Computed values

* perovskite TbScO3, stress-free, space group Pnma, pseudocubic axes a ≤ b ≤ c, single domain at 0 K and fixed strain: r2SCAN+rVV10 with PBEsol's Born charges and ε∞ (remark: not checked against measurements) effective dielectric constant along the c axis over a ±1 MV/cm field range 28.4, induced polarization along c at 1 MV/cm 2.42 μC/cm2, energy-storage density W at E = 1 MV/cm (E ∥ c) 1.19 J/cm³
* TiO2 in its anatase form, (100) film at -1% biaxial strain, space group Imma, the ideal anatase cell's axes, single domain at 0 K and fixed strain: DFT-LDA (remark: the same calculation in r2SCAN+rVV10 missed its lab check) effective dielectric constant perpendicular to the film plane over a ±1 MV/cm field range 59.9, out-of-plane ΔP at 1 MV/cm 5.21 μC/cm2, out-of-plane energy storage density at 1 MV/cm 2.59 J/cm³
* anatase TiO2 co-doped with 1 Sc and 1 Ta on Ti sites per 8 formula units, lowest-energy configuration found, relaxed to zero stress, space group P-42m, parent anatase axes with a ≤ b, single domain at 0 K and constant strain: DFT-LDA (remark: the same calculation in r2SCAN+rVV10 missed its lab check) dielectric constant along b between fields of ±1 MV/cm 62.6, ΔP_b from 0 to 1 MV/cm (E ∥ b) 5.45 μC/cm2, energy storage density at 1 MV/cm along b 2.66 J/cm³
* CdTiO3 crystallized in a perovskite lattice, stress-free, space group Pna21, pseudocubic axes a ≤ b ≤ c, single domain at 0 K and fixed strain: DFT (PBEsol) (remark: the same calculation in r2SCAN+rVV10 missed its lab check; the field probably drives it into or near another form; the cell is polar, so this may be a frozen ferroelectric's response) dielectric constant along b between fields of ±1 MV/cm 240, ΔP_b from 0 to 1 MV/cm (E ∥ b) 21.18 μC/cm2, energy storage density at 1 MV/cm along b 10.83 J/cm³
* rutile-type TiO2, (110) film clamped to the lattice of WO2, space group Imma, the ideal rutile cell's axes a ≤ b, single domain at 0 K and fixed strain: r2SCAN+rVV10 with PBEsol's Born charges and ε∞ (remark: this method missed its lab check; undoped rutile TiO2 comes out much too soft) effective dielectric constant perpendicular to the film plane over a ±1 MV/cm field range 63.0, out-of-plane ΔP at 1 MV/cm 5.49 μC/cm2, out-of-plane energy storage density at 1 MV/cm 2.71 J/cm³
* anatase TiO2 with 1 Ti replaced by Ce in a supercell of 8 formula units, stress-free, space group Cm, the ideal anatase cell's axes a ≤ b, single domain at 0 K and fixed strain: DFT (PBEsol) (remark: the same calculation in r2SCAN+rVV10 missed its lab check; functionals give different space groups; the cell is polar, so this may be a frozen ferroelectric's response) effective dielectric constant along the a axis over a ±1 MV/cm field range 95.6, polarization change ΔP along a under 1 MV/cm applied in the dielectrically stiffer sense 6.91 μC/cm2, energy storage density at 1 MV/cm along the a axis, in the stiffer sense 2.87 J/cm³, a-axis polarisation induced by a field of 1 MV/cm in the more polarisable sense 9.84 μC/cm2, stored energy density at 1 MV/cm along a (softer field polarity) 3.00 J/cm³
* Pb-doped Sr3Ti2O7 (Ruddlesden-Popper phase, 4 Sr replaced per 2 formula units), lowest arrangement found, stress-free, space group C2/m, the ideal Ruddlesden-Popper cell's axes a ≤ b, single domain at 0 K and fixed strain: r2SCAN+rVV10 with PBEsol's Born charges and ε∞ (remark: this method missed its lab check; functionals give different space groups) effective dielectric constant along the c axis over a ±1 MV/cm field range 69.0, induced polarization along c at 1 MV/cm 6.02 μC/cm2, energy-storage density W at E = 1 MV/cm (E ∥ c) 3.00 J/cm³
* perovskite-phase SrTiO3 with Ba occupying 3 of the Sr sites in 4 formula units, lowest arrangement found, (111) film at +2% biaxial strain, space group Pm, pseudocubic axes a ≤ b ≤ c, single domain at 0 K and fixed strain: DFT (PBEsol) (remark: the same calculation in r2SCAN+rVV10 missed its lab check; for one orientation of the dopants; the cell is polar, so this may be a frozen ferroelectric's response; omits the quantum motion that keeps real SrTiO3 non-polar) effective dielectric constant perpendicular to the film plane over a ±1 MV/cm field range 45.8, through-thickness polarization induced by a 1 MV/cm field (polarity with the weaker response) 3.95 μC/cm2, dielectric energy storage density under 1 MV/cm perpendicular to the film for the stiffer field sign 1.96 J/cm³
* In/Cl co-substituted rutile TiO2 (2 Ti-site In and 2 O-site Cl per 8 f.u.), lowest arrangement found, stress-free, space group Imma, the ideal rutile cell's axes a ≤ b, single domain at 0 K and fixed strain: DFT-LDA (remark: the same calculation in r2SCAN+rVV10 missed its lab check; undoped rutile TiO2 comes out much too soft) dielectric constant along b between fields of ±1 MV/cm 91.8, ΔP_b from 0 to 1 MV/cm (E ∥ b) 8.04 μC/cm2, energy storage density at 1 MV/cm along b 3.73 J/cm³
* rutile-type TiO2 with 2 substitutional Ga on the Ti sublattice and 1 vacancy on the O sublattice per 8-formula-unit cell, (110) film, +2% biaxial misfit strain, most stable of the configurations tested, P1 phase, ideal rutile frame with a ≤ b, mechanically clamped single domain at 0 K: r2SCAN+rVV10 with PBEsol's Born charges and ε∞ (remark: this method missed its lab check; for one orientation of the dopants; the cell is polar, so this may be a frozen ferroelectric's response; undoped rutile TiO2 comes out much too soft) effective dielectric constant perpendicular to the film plane over a ±1 MV/cm field range 52.3, through-thickness polarization induced by a 1 MV/cm field (polarity with the weaker response) 4.40 μC/cm2, dielectric energy storage density under 1 MV/cm perpendicular to the film for the stiffer field sign 2.16 J/cm³
* BaZrO3 crystallized in a perovskite lattice, I4/mcm, fully optimized at zero pressure, pseudocubic axes ordered a ≤ b ≤ c, single-domain fixed-cell response at 0 K: DFT (PBEsol) (remark: not checked against measurements; its symmetry isn't settled) effective dielectric constant along the a axis over a ±1 MV/cm field range 57.2, P_a(1 MV/cm) − P_a(0) 4.97 μC/cm2, dielectric energy density under a field of 1 MV/cm applied along a 2.47 J/cm³
* Al/Ta co-substituted rutile TiO2 (1 Al and 1 Ta per 8 f.u., each replacing one Ti), most stable of the configurations considered, (110) layer coherent with IrO2, sp. gr. Cm, a ≤ b (ideal rutile axes), single domain at 0 K, cell shape and volume fixed: r2SCAN+rVV10 with PBEsol's Born charges and ε∞ (remark: this method missed its lab check; for one orientation of the dopants; seems to include a switch that may be irreversible; the cell is polar, so this may be a frozen ferroelectric's response; undoped rutile TiO2 comes out much too soft) effective dielectric constant perpendicular to the film plane over a ±1 MV/cm field range 187, through-thickness polarization induced by a 1 MV/cm field (polarity with the weaker response) 7.76 μC/cm2, dielectric energy storage density under 1 MV/cm perpendicular to the film for the stiffer field sign 3.86 J/cm³
* rutile-type TiO2 with 2 substitutional Al on the Ti sublattice and 1 vacancy on the O sublattice per 8-formula-unit cell, most stable configuration found, (100)-oriented film, -1% in-plane biaxial strain, P1 symmetry, axes of the ideal rutile cell, monodomain at 0 K and fixed strain: DFT (PBEsol) (remark: the same calculation in r2SCAN+rVV10 missed its lab check; undoped rutile TiO2 comes out much too soft) effective dielectric constant perpendicular to the film plane over a ±1 MV/cm field range 29.9, through-thickness polarization induced by a 1 MV/cm field (polarity with the weaker response) 2.49 μC/cm2, dielectric energy storage density under 1 MV/cm perpendicular to the film for the stiffer field sign 1.23 J/cm³
* rutile TiO2, (111) film strained 25% of the way to the lattice of SnO2, space group C2, the ideal rutile cell's axes a ≤ b, single domain at 0 K and fixed strain: r2SCAN+rVV10 with PBEsol's Born charges and ε∞ (remark: this method missed its lab check; its symmetry isn't settled; undoped rutile TiO2 comes out much too soft) effective dielectric constant perpendicular to the film plane over a ±1 MV/cm field range 288, out-of-plane ΔP at 1 MV/cm 25.42 μC/cm2, out-of-plane energy storage density at 1 MV/cm 11.32 J/cm³
* TiO2 in its anatase form, (001) film clamped to the lattice of SrVO3, space group I41/amd, the ideal anatase cell's axes a ≤ b, single domain at 0 K and fixed strain: DFT (PBEsol) (remark: the same calculation in r2SCAN+rVV10 missed its lab check) effective dielectric constant perpendicular to the film plane over a ±1 MV/cm field range 29.1, out-of-plane ΔP at 1 MV/cm 2.48 μC/cm2, out-of-plane energy storage density at 1 MV/cm 1.24 J/cm³
* Ruddlesden-Popper Sr2TiO4 with 1 Pb for Sr in 4 formula units, stress-free, space group Cm, the ideal Ruddlesden-Popper cell's axes a ≤ b, single domain at 0 K and fixed strain: DFT (PBEsol) (remark: the same calculation in r2SCAN+rVV10 missed its lab check; the cell is polar, so this may be a frozen ferroelectric's response) effective dielectric constant along the a axis over a ±1 MV/cm field range 94.4, P_a(1 MV/cm) − P_a(0) 8.27 μC/cm2, dielectric energy density under a field of 1 MV/cm applied along a 3.96 J/cm³